crystal	space group	theory	ΔH_f [eV atom⁻¹]
Sn₃As₃P	I2₁3	DFT-HSE06	-0.02